Compound & Symmetry & System & Functional & Remark & Result \\
\hline
antimony thiophosphate & C222$_1$, No. 20 & - & SCAN & - & directional harmonic mean hole mass ⟨1/m$_h$*⟩⁻¹ 0.953 m0 \\
L12 GaFe$_3$ & Pm$\bar{3}$m, No. 221 & (3 1 1)-oriented surface, slab thickness = 6.5 Å & DFT (PBEsol) & - & surface energy γ 2.55 J m-2 \\
Co$_3$Si (cobalt silicide) & P6$_3$/mmc, No. 194 & aluminum atom occupying a silicon lattice site, 1/6 substitution & r2SCAN-L & - & DOS within ~0.4 eV of E$_F$ 1.191 states/eV per atom; degree of spin polarisation around E$_F$ -62.67 %; net spin magnetic moment per cell 20.67 μ_B; maximum atom-resolved spin moment 1.222 μ_B \\
Pd$_4$AgO$_8$ (palladium silver oxide) & C2/m, No. 12 & - & DFT (PBEsol) & - & V/N 13.6 Å3/atom \\
RuLaBa$_2$O$_6$ & P-1 & sulfur incorporated on the oxygen sublattice (SO) (site 1 of 3), on 1 of 24 sublattice sites & HISS & not the ground state & calculated widest DOS gap near the Fermi level E$_F$ 2.630 eV; calculated highest occupied to lowest unoccupied eigenvalue gap 2.630 eV; net spin magnetic moment per cell 12 μ_B; maximum atom-resolved spin moment 1.993 μ_B \\
Mg3YSc3 & P63/m & - & PET-OMAD-S (machine-learned potential) & - & incompressibility 43 GPa \\
CoPt intermetallic & P4/nmm, No. 129 & (0 0 1)-oriented surface, slab thickness = 14.4 Å & DFT (PBEsol) & - & electron work function 5.60 eV \\
Fe$_9$ReGe$_8$ (iron rhenium germanide) & P$\bar{6}$2m, No. 189 & large pair separation & PBEsol+DMFT & - & largest long-lived d-shell local moment in the paramagnetic state 1.379 μ_B; instantaneous d-shell moment (maximum over sites) 2.102 μ_B \\
LaFeSi2 & Cmcm & (100) surface, 6.2 Å film & optB88-vdW & doubtful: it includes the strain energy of another functional's geometry & surface energy γ 1.77 J m-2 \\
NbVF6 & Fm-3m & - & r2SCAN meta-GGA & not the ground state & maximum atom-resolved spin moment 2.307 μ_B \\
MgCoZn$_{11}$ intermetallic & P$\bar{1}$, No. 2 & - & r2SCAN+rVV10+SOC & - & DOS within ~0.4 eV of E$_F$ 0.327 states/eV per atom \\
In2GaAl2P3Sb2 & C2 & - & DFT (PBEsol) & - & E$_f$ -0.21 eV atom⁻¹ \\